Within r2SCAN+U, MnOF2 (No. 14) is found to have an elastic constant C44 of 40.1 GPa, an elastic constant C55 of 14.6 GPa, an elastic constant C66 of 20.0 GPa, an elastic constant C15 of 7.3 GPa, an elastic constant C25 of 1.4 GPa and an elastic constant C35 of 0.4 GPa.